Computed values

When SiBr2I2 adsorbed on Si-terminated NbSi2(10-12) is calculated with rev-vdW-DF2, the shortest I–Nb bond length between adsorbate and surface is 3.03 angstrom, the shortest I–Si bond length between adsorbate and surface is 3.13 angstrom, the longest intra-adsorbate Br-Si bond length is 2.24 angstrom and the longest intra-adsorbate Si-I bond length is 2.55 angstrom.